Crystal	System	Functional	Remark	Result
NH3* → NH2* + H* on Mo(110) precovered with 8.0 O/nm²	surface cell area 1.12 nm²	optB88-vdW//rev-vdW-DF2	the same calculation in rev-vdW-DF2 missed its lab check on clean surfaces' barriers	barrier height from the adsorbed reactant to the transition state 1.05 eV; activation energy of the reverse reaction from the separately adsorbed products 1.30 eV; coverage-induced shift of the transition-state energy from its clean-surface value, both relative to the gas phase 0.16 eV
Ru(CH2CHCHCH2)(CO)3(ads) → Ru(CH2CHCHCH)(CO)3(ads) + H(ads) on the Ru(0001) surface	-	rev-vdW-DF2	this method missed its lab check	barrier height from the adsorbed reactant to the transition state 0.29 eV; apparent activation energy relative to the gas-phase reactant -3.93 eV
reaction Rh(C2H4)2(acac)* → Rh(C2H4)(acac)* + C2H4* on Rh(211)	acac: acetylacetonate	r2SCAN+rVV10//rev-vdW-DF2	the same calculation in rev-vdW-DF2 missed its lab check; DFT didn't follow the whole path; the slab's lower magnetic state isn't used	barrier height from the adsorbed reactant to the transition state 0.37 eV; apparent activation energy relative to the gas-phase reactant -3.01 eV
elementary step Ir(cyclo[C(CHCH3)CHCHCHCH])(COD)* → Ir(COD)* + cyclo[C(CHCH3)CHCHCHCH]* over Ir(211)	cod: 1,5-cyclooctadiene	optB88-vdW//rev-vdW-DF2	the same calculation in rev-vdW-DF2 missed its lab check; the barrier may be far too high, as the path may not begin at the reactant's lowest pose	barrier height from the adsorbed reactant to the transition state 0.70 eV